{"compound": "superlattice of alternating (110) layers of perovskite SrTiO₃ and CaTiO₃", "system": "3 and 1 cation planes in turn, stress-free, space group Pnc2", "method": "r2SCAN+rVV10", "remark": "not checked against measurements", "mean strontium–ligand distance [angstrom]": 2.702, "minimum bond length around Sr [angstrom]": 2.503, "effective coordination number of Sr": 10.8, "maximum displacement of strontium atoms from their ideal sites [angstrom]": 0.13, "mean calcium–ligand distance [angstrom]": 2.547, "minimum bond length around Ca [angstrom]": 2.385}